Simulation summary

Cd₄S₃Se₆TeZn₆ (space group Pm, No. 6) was studied in PBEsol, where its mean S–neighbor distance (4 nearest neighbors) equals 2.453 angstrom and its mean Te–neighbor distance (4 nearest neighbors) equals 2.646 angstrom.
Within PBEsol, Ga₁₂S₂Sb₆Sn₃Te (space group Fmm2, No. 42) is found to have a mean S–neighbor distance (4 nearest neighbors) of 2.489 angstrom.